Computed values

Q: What does r2SCAN + T-matrix and Boltzmann transport give for interstitial Fe in wurtzite InN (space group P63mc) (charge +2, 4 unpaired electrons, no free-carrier scattering, 1e20 defects/cm³, averaged over directions) (remark: this method missed its lab check on dopants that give free carriers; the defect's scattering is probably a little low; leaves out scattering by the defect's spin or reorientation)?
A: The lattice thermal conductivity at 200 K is 75.3 W/(m K), the lattice thermal conductivity at 400 K is 40.6 W/(m K) and the lattice thermal conductivity at 600 K is 28.7 W/(m K).

Task: estimate the HSE06 (partly with r2SCAN force constants) + T-matrix and Boltzmann transport result for a Sb atom occupying a Zn lattice site (Sb_Zn) in indium gallium zinc oxide (ZnInGaO4) (space group R3m) (ordered cell, defect charge +2, 1 unpaired e⁻, free-carrier scattering omitted, n_d = 1e20 cm⁻³, isotropic average) (remark: the same calculation in r2SCAN missed its lab check on dopants that give free carriers; the defect's scattering is probably a little low; leaves out scattering by the defect's spin or reorientation; the real, disordered material conducts heat much less well).
Answer: lattice thermal conductivity at 200 K 17.7 W/(m K), lattice thermal conductivity at 400 K 9.87 W/(m K) and lattice thermal conductivity at 600 K 7.06 W/(m K)

Task: estimate the r2SCAN + T-matrix and Boltzmann transport result for La on C's site in C (space group Fd-3m) (neutral, 1 unpaired electron, 1e20 defects/cm³) (remark: this method missed its lab check; leaves out scattering by the defect's spin or reorientation; rough, as its electronic state depends on the k-points; the force constants are rough).
Answer: lattice thermal conductivity at 200 K 469 W/(m K), lattice thermal conductivity at 400 K 344 W/(m K) and lattice thermal conductivity at 600 K 322 W/(m K)

Q: What does PBEsol (partly with r2SCAN force constants) + T-matrix and Boltzmann transport give for a Cr atom occupying a B lattice site (Cr_B) in zincblende boron phosphide (space group F-43m) (-1 charge state, 1 × 10²⁰ defects per cm³, excluding phonon scattering by free carriers) (remark: the same calculation in r2SCAN missed its lab check on dopants that give free carriers; from a small supercell, whose images affect the defect strongly)?
A: The lattice thermal conductivity at 200 K is 270 W/(m K), the lattice thermal conductivity at 400 K is 125 W/(m K) and the lattice thermal conductivity at 600 K is 88.1 W/(m K).

Q: What does r2SCAN + T-matrix and Boltzmann transport give for a Co atom occupying a Hf lattice site (Co_Hf) in monoclinic hafnium oxide (orientation-averaged, defect charge -2, spin moment 3 μ_B, concentration 1·10²⁰ cm⁻³, neglecting scattering by free electrons and holes) (remark: this method missed its lab check on dopants that give free carriers; the defect's scattering is probably a little low; leaves out scattering by the defect's spin or reorientation; the host's anharmonic force constants fit less well than usual)?
A: The lattice thermal conductivity at 200 K is 16.8 W/(m K), the lattice thermal conductivity at 400 K is 8.54 W/(m K) and the lattice thermal conductivity at 600 K is 5.91 W/(m K).

Q: What does r2SCAN + T-matrix and Boltzmann transport give for a Co atom occupying a Sn lattice site (Co_Sn) in rutile tin dioxide (space group P42/mnm) (charge state 0, 1 unpaired electron, defect density 1e20 cm⁻³, isotropic average) (remark: this method missed its lab check; leaves out scattering by the defect's spin or reorientation)?
A: The lattice thermal conductivity at 200 K is 61.2 W/(m K), the lattice thermal conductivity at 400 K is 29.0 W/(m K) and the lattice thermal conductivity at 600 K is 19.0 W/(m K).

Q: What does PBEsol (partly with r2SCAN force constants) + T-matrix and Boltzmann transport give for interstitial Al in diamond cubic Si (space group Fd-3m) (charge +2, 1 unpaired electron, no free-carrier scattering, 1e20 defects/cm³) (remark: the same calculation in r2SCAN missed its lab check on dopants that give free carriers; leaves out scattering by the defect's spin or reorientation)?
A: The lattice thermal conductivity at 200 K is 149 W/(m K), the lattice thermal conductivity at 400 K is 67.8 W/(m K) and the lattice thermal conductivity at 600 K is 44.6 W/(m K).

Task: estimate the PBEsol (partly with r2SCAN force constants) + T-matrix and Boltzmann transport result for a Cd atom occupying a Si lattice site (Cd_Si) in beta-silicon nitride (defects of charge -2 at 1×10²⁰ cm⁻³, no scattering by free electrons or holes, mean over crystal directions) (remark: the same calculation in r2SCAN missed its lab check on dopants that give free carriers; the defect's scattering is probably a little low; this method makes the pure crystal's conductivity far too high).
Answer: lattice thermal conductivity at 200 K 55.9 W/(m K), lattice thermal conductivity at 400 K 38.8 W/(m K) and lattice thermal conductivity at 600 K 30.1 W/(m K)

Q: What does PBEsol (partly with r2SCAN force constants) + T-matrix and Boltzmann transport give for Ce on Ga's site in wurtzite GaN (space group P63mc) (charge +1, no free-carrier scattering, 1e20 defects/cm³, averaged over directions) (remark: the same calculation in r2SCAN missed its lab check on dopants that give free carriers; the defect's scattering is probably a little low)?
A: The lattice thermal conductivity at 200 K is 107 W/(m K), the lattice thermal conductivity at 400 K is 69.3 W/(m K) and the lattice thermal conductivity at 600 K is 52.1 W/(m K).

Task: estimate the PBEsol (partly with r2SCAN force constants) + T-matrix and Boltzmann transport result for a Ge atom occupying a Te lattice site (Ge_Te) in cubic zinc telluride (-2 charge state, 1 × 10²⁰ defects per cm³, excluding phonon scattering by free carriers) (remark: the same calculation in r2SCAN missed its lab check on dopants that give free carriers; the defect's scattering is probably a little low; the change in the bonds probably reaches beyond the atoms calculated).
Answer: lattice thermal conductivity at 200 K 24.9 W/(m K), lattice thermal conductivity at 400 K 12.3 W/(m K) and lattice thermal conductivity at 600 K 7.60 W/(m K)

Q: What does HSE06 (partly with r2SCAN force constants) + T-matrix and Boltzmann transport give for the Cu interstitial (Cu_i) in alpha-alumina (orientation-averaged, 1E20 defects/cm3, defect charge +2 e, 1 unpaired e⁻, free-carrier scattering not included) (remark: the same calculation in r2SCAN missed its lab check on dopants that give free carriers; the defect's scattering is probably a little low; leaves out scattering by the defect's spin or reorientation)?
A: The lattice thermal conductivity at 200 K is 42.0 W/(m K), the lattice thermal conductivity at 400 K is 20.0 W/(m K) and the lattice thermal conductivity at 600 K is 13.9 W/(m K).

Q: What does r2SCAN + T-matrix and Boltzmann transport give for the Co interstitial (Co_i) in ZB gallium arsenide (1 × 10^20 defects per cm^3, each with charge +1 and 2 unpaired electrons, no phonon scattering by free carriers) (remark: this method missed its lab check on dopants that give free carriers; the defect's scattering is probably a little low; leaves out scattering by the defect's spin or reorientation)?
A: The lattice thermal conductivity at 200 K is 45.1 W/(m K), the lattice thermal conductivity at 400 K is 23.9 W/(m K) and the lattice thermal conductivity at 600 K is 16.0 W/(m K).